{"formula": "trigonal Li2HfN2", "sg": "No. 164", "xc": "r2SCAN, of the electrons alone", "refractive index (RI)": 2.536, "Δn": 0.495}
{"formula": "trigonal GaTeI", "sg": "No. 156", "xc": "r2SCAN+rVV10", "m*_DOS,e [m₀]": 0.19, "electron effective mass in the lightest direction [m₀]": 0.15, "maximum directional electron effective mass [m₀]": 0.34, "interband spacing to the next-higher band at the electron band edge [eV]": 2.95, "hole DOS mass [m₀]": 2.67, "effective hole mass mh* along the direction of smallest mass [m₀]": 1.28}
{"formula": "ScTiCN", "sg": "R3m", "xc": "r2SCAN meta-GGA", "bulk resistivity at room temperature [uOhm cm]": 42.7}
{"formula": "orthorhombic BC2N", "sg": "No. 17", "xc": "r2SCAN+D4", "E_f [eV per atom]": -0.17}
{"formula": "tetragonal Rb2CaCl4", "sg": "No. 139", "xc": "r2SCAN+rVV10", "E_f [eV per atom]": -2.52}
{"formula": "Os2Be7Si2B", "sg": "R3m", "xc": "DFT (PBEsol)", "line resistivity at 8 nm linewidth and 300 K (square cross-section) [uOhm cm]": 76.5}
{"formula": "LuHfW3Re", "sg": "R3m", "xc": "r2SCAN meta-GGA", "ρ_calc [g/cm³]": 16.47, "energy relative to competing phases [meV per atom]": 14, "energy of cohesion [eV per atom]": 7.18, "total DOS at the Fermi energy [per eV per atom]": 0.42}
{"formula": "HfGeS", "sg": "P4/nmm", "case": "wavelength: 633, thickness: 10", "xc": "r2SCAN, from the optical spectrum", "ωp,intra [eV]": 3.17}
{"formula": "rhombohedral MgReC2", "sg": "No. 166", "xc": "r2SCAN meta-GGA", "magnetization M [Bohr magnetons per atom]": 0.00}
{"formula": "tetragonal K3Ba5Cu10Te16", "sg": "No. 99", "case": "wavelength: 555, thickness: 200", "xc": "r2SCAN meta-GGA", "a*": -3, "yellowness (b*)": -10, "C* value in CIELAB colour space": 10, "fraction of incident solar radiation absorbed by a flat surface [%]": 58, "daylight transmittance at a film thickness of 200 nm [%]": 4, "hyperbolic bandwidth [eV]": 1.30}
{"formula": "MgF2", "sg": "I41/amd", "xc": "r2SCAN, of the electrons alone, at long wavelengths", "Δn": 0.009, "refractive index (RI)": 1.366, "observed": "MgF2 (P42/mnm): size of the birefringence = 0.012 (single crystal, green light, optically positive), refractive index = 1.37 (at 2300 nm)"}
{"formula": "RbCl3", "sg": "P212121", "xc": "r2SCAN+rVV10", "magnetization M [Bohr magnetons per atom]": 0.00}